Simulation summary

When F-43m GaP(110) on Pmc21 AlInN2(100) [wurtzite (11-20)] is calculated with r²SCAN+rVV10, the work of separation is 1.28 J/m², the shortest distance across is 1.73 Å and the interface dipole is 0.648 eV.
We ran r²SCAN+rVV10 with HSE06 band edges on the orthorhombic LaYO3(100)/cubic BaSnO3(110) heterointerface and found that its valence offset (film less substrate) is 0.230 eV and its conduction offset (film less substrate) is 4.00 eV.
When hexagonal Pd2Si(0001) on tetragonal GeO2(110) is calculated with r²SCAN+rVV10 with HSE06 band edges (remark: this method failed a lab check: a barrier's change between two metals on one substrate), the electron barrier is 0.121 eV and the hole barrier is 3.63 eV.
We ran r²SCAN+rVV10 on cubic SrS(100)/tetragonal Ba3In2O6(001) and found that its work of separation is 1.32 J/m², its shortest distance across is 2.53 Å and its interface dipole is 1.06 eV.
When cubic ZnSe(100)/monoclinic ZnAs2(100) is calculated with r²SCAN+rVV10, the work of separation is 0.559 J/m², the shortest distance across is 2.41 Å and the interface dipole is 0.676 eV.
We ran r²SCAN+rVV10 with HSE06 band edges on the orthorhombic MgGeN2(100)/trigonal CaMg2N2(10-11) heterointerface and found that its valence offset (film less substrate) is -1.04 eV and its conduction offset (film less substrate) is -0.182 eV.
When cubic KCl(100)/trigonal Te(10-10), coincidence cell 2 is calculated with r²SCAN+rVV10, the work of separation is 0.196 J/m², the shortest distance across is 3.48 Å and the interface dipole is -0.342 eV.
When Fm-3m NaI(100) on F-43m InSb(100), fit 2 is calculated with r²SCAN+rVV10 with HSE06 band edges, the valence offset (film less substrate) is -2.44 eV and the conduction offset (film less substrate) is 1.81 eV.
We ran r²SCAN+rVV10 with HSE06 band edges on cubic ZrRu(110) on orthorhombic AlGaN2(100) [wurtzite (11-20)], coincidence cell 4 (remark: this method failed a lab check: a barrier's change between two metals on one substrate) and found that its electron barrier is 1.89 eV and its hole barrier is 2.50 eV.
When Hf(0001) on LiF(110) is calculated with r²SCAN+rVV10 (remark: this method failed a lab check: a work of adhesion's change between two substrates), the work of separation is 0.870 J/m², the work of adhesion (at most twice the metal's surface energy) is 0.872 J/m² and the contact angle is 127 degrees.
We ran DFT (r2SCAN) on Ta2N3Cl (space group C2/m) (partner: Cu(001)) and found that its work of adhesion to Cu(001) by r2SCAN is 0.10 J/m², its wetting ratio with Cu(001) by r2SCAN is 0.03 and its energy of the interface with Cu(001) by r2SCAN is 1.80 J/m².
When the antifluorite K2S(110)/c-BN(110) heterointerface is calculated with r²SCAN+rVV10 with HSE06 band edges, the valence offset (film less substrate) is 0.631 eV and the conduction offset (film less substrate) is -1.81 eV.